{"compound": "thermal AB-cycle ALD of CoSi2 (A = CoCl2, B = SiH4) on Si-terminated CoSi2(111)", "system": "doses: 10 Pa for 2 s then 100 Pa for 10 s, with 5 s purges", "method": "a mean-field microkinetic model on rev-vdW-DF2 (worse than guessing on published processes)", "remark": "this model missed its lab check; growth from the precursor alone may be false; some by-products' volatility is assumed; saturation is unsure, as dense layers rebuild the surface; unlimited, CVD-like growth from an endless supply of gas; the amount may depend on the film's assumed reach", "net number of Co atoms deposited per unit area per cycle at 300 °C [atoms/nm²]": 47, "net number of Si atoms deposited per unit area per cycle at 300 °C [atoms/nm²]": 95, "net number of Co atoms deposited per unit area per cycle at 400 °C [atoms/nm²]": 62, "net number of Si atoms deposited per unit area per cycle at 400 °C [atoms/nm²]": 120}